Calculated properties

MoSSe [P3m1], V substituting for Mo (site 3 of 4), 25% V; vdW-DF-C09 (remark: doubtful: the moment doesn't fit the electron count, so bands are partly filled on this k-mesh); net spin moment of the cell: 0.789 μB; largest spin moment on one atom: 0.788 μB
wurtzite aluminium nitride, neutral vacancy on the N sublattice (V_N), biaxial ε∥ = +2.4% on (0001), 48 atoms/cell; DFT-PBEsol; net spin moment of the cell: 1 μB; largest spin moment on one atom: 0.025 μB
trigonal Ga2InN3 [No. 156], Mn atom occupying a Ga lattice site (Mn_Ga) (site 1 of 4), 1 out of 12; DFT-PBE (remark: doubtful: the moment doesn't fit the electron count, so bands are partly filled on this k-mesh); net spin moment of the cell: 3.887 μB; largest spin moment on one atom: 3.551 μB
orthorhombic MgO2Zn [No. 31], N atom occupying an O lattice site (N_O) (next to 1 Mg and 3 Zn), 25% N doping, +1% biaxial strain in the (001) plane ({100} in the parent tetragonal cell); WC (remark: doubtful: the moment doesn't fit the electron count, so bands are partly filled on this k-mesh); net spin moment of the cell: 0.632 μB; largest spin moment on one atom: 0.255 μB
cubic SrTiO3 [Pm-3m], neutral Sr vacancy, 40-atom cell; DFT-PBEsol; net spin moment of the cell: 0.024 μB; largest spin moment on one atom: 0.001 μB
kyanite (Al2O5Si) [No. 2], neutral vacancy on the Al sublattice (V_Al) (site 4 of 4), simulation box of 32 atoms; DFT-PBEsol; net spin moment of the cell: 3.001 μB; largest spin moment on one atom: 0.444 μB
smithsonite (zinc(II) carbonate), Na atom occupying a Zn lattice site (Na_Zn), 1 out of 8; DFT-PBE (remark: doubtful); net spin moment of the cell: 0.457 μB; largest spin moment on one atom: 0.015 μB
Bi3SbSe2Te4, neutral antisite Te on the Bi sublattice (Te_Bi) (site 2 of 3) in a sheet, simulation box of 20 atoms; DFT-PBEsol (remark: doubtful: the moment doesn't fit the electron count, so bands are partly filled on this k-mesh); net spin moment of the cell: 0.551 μB; largest spin moment on one atom: 0.071 μB
rhombohedral F5LiNa4 [No. 166], Hg atom occupying a Na lattice site (Hg_Na) (site 1 of 2), 1 out of 12; DFT-PBE (remark: doubtful: the moment doesn't fit the electron count, so bands are partly filled on this k-mesh); net spin moment of the cell: 0.875 μB; largest spin moment on one atom: 0.357 μB
trigonal C2SnZr [No. 156], neutral vacancy on the Zr sublattice (V_Zr) (site 3 of 4), simulation box of 48 atoms; r2SCAN+D3(BJ)-ATM (remark: doubtful: the moment doesn't fit the electron count, so bands are partly filled on this k-mesh); net spin moment of the cell: 0.659 μB; largest spin moment on one atom: 0.155 μB
hexagonal FeIn2MnO6 [No. 187], Sn atom occupying an In lattice site (Sn_In), with 25% tin; DFT-HSE06 (remark: not the ground state); net spin moment of the cell: 17.43 μB; largest spin moment on one atom: 3.920 μB
rhombohedral Al2GaIn2P5 [No. 160], Zn atom occupying an In lattice site (Zn_In) (site 1 of 2), 1 out of 8; PBE+D3(BJ) (remark: doubtful: a missing or small moment may come from starting with too little spin, or none); net spin moment of the cell: 0.000 μB; largest spin moment on one atom: 0.000 μB
orthorhombic Cd2GaP4Ta [No. 25], neutral antisite Ta on the Ga sublattice (Ta_Ga), simulation box of 32 atoms; DFT-PBEsol (remark: doubtful); net spin moment of the cell: 0.360 μB; largest spin moment on one atom: 0.041 μB
rhombohedral HfS8Sn3 [No. 166], Bi atom occupying a S lattice site (Bi_S) (next to 3 Sn), 1 out of 32; DFT-PBE (remark: doubtful); net spin moment of the cell: 0.470 μB; largest spin moment on one atom: 0.026 μB
tetragonal boron monophosphide [No. 119], neutral vacancy on the P sublattice (V_P), biaxial ε∥ = +1.6% on (001), 32 atoms/cell; DFT-PBE; net spin moment of the cell: 0.998 μB; largest spin moment on one atom: 0.092 μB
trigonal Ga2N3Y [No. 156], neutral vacancy on the Y sublattice (V_Y), simulation box of 24 atoms; DFT-r2SCAN; net spin moment of the cell: 1 μB; largest spin moment on one atom: 0.209 μB